Sn<sub>7</sub>Si in P-43m / PBEsol / Vickers hardness predicted by an empirical model: 3.660 GPa / aggregate compressional wave velocity V<sub>P</sub>: 3.784 km/s / polycrystalline transverse sound velocity: 2.111 km/s / Debye temperature from elastic constants: 218.6 K
Al<sub>4</sub>AsP<sub>3</sub> in P-43m / PBEsol / Vickers hardness predicted by an empirical model: 6.662 GPa / aggregate compressional wave velocity V<sub>P</sub>: 7.224 km/s / polycrystalline transverse sound velocity: 4.028 km/s / Debye temperature from elastic constants: 483.6 K
zinc-blende GaP in F-43m / PET-OMAD-S (machine-learned potential) / Vickers hardness predicted by an empirical model: 6.812 GPa / aggregate compressional wave velocity V<sub>P</sub>: 5.773 km/s / polycrystalline transverse sound velocity: 3.294 km/s / Debye temperature from elastic constants: 400.8 K; vs expt.: Knoop hardness = 9.45 GPa (25 g load, varies by ±1550 MPa with indenter orientation), longitudinal speed of sound = 6.32 km/s (298 K), transverse speed of sound = 3.75 km/s, Debye temperature = 456 K (zincblende)
B<sub>3</sub>P<sub>2</sub>N in Imm2 / PBEsol / Vickers hardness predicted by an empirical model: 28.68 GPa / aggregate compressional wave velocity V<sub>P</sub>: 12.09 km/s / polycrystalline transverse sound velocity: 7.762 km/s / Debye temperature from elastic constants: 1198 K